Computed values

When the (12-31) NiIr₂O₆ surface (P321) is calculated with r2SCAN meta-GGA, the E_surf is 1.78 J/m^2.
We ran r2SCAN meta-GGA on a (101)-oriented surface of Bi₂O₂(SO₄) (C2/c) and found that its E_surf is 0.47 J/m^2.
When the (230) ordered In₀.₂₅Ga₀.₇₅Sb surface (Pmn2₁) is calculated with r2SCAN meta-GGA, the E_surf is 0.45 J/m^2.
We ran r2SCAN meta-GGA on the (3-1-24) La₇YZr₆N₁₄ surface (R-3) and found that its E_surf is 0.99 J/m^2.
When the (211) BaCo₂F₆ surface (Fm-3m) is calculated with r2SCAN meta-GGA, the E_surf is 0.71 J/m^2.
When the (001) Fe₂RhPt₂Al surface (P2/m) is calculated with r2SCAN meta-GGA, the E_surf is 1.61 J/m^2.
When the (0001) surface of HgMoSe2 (P-6m2) is calculated with r2SCAN+rVV10, the E_surf is 0.24 J/m^2.
When the (100) LaLuSe₃ surface (Pnma) is calculated with r2SCAN+rVV10, the E_surf is 0.80 J/m^2.
When the (103) SrCoGa₆ surface (P4/mmm) (no spin) is calculated with r2SCAN meta-GGA, the E_surf is 1.07 J/m^2.
We ran r2SCAN meta-GGA on the (211) CuMg₂GaSe₄ surface (I-42m) and found that its E_surf is 0.58 J/m^2.
When the (021) Rb₂SiO₃ surface (Cmce) is calculated with r2SCAN meta-GGA, the E_surf is 0.30 J/m^2.
When the (221) Ac₃AlN surface (Pm-3m) is calculated with r2SCAN meta-GGA, the E_surf is 0.86 J/m^2.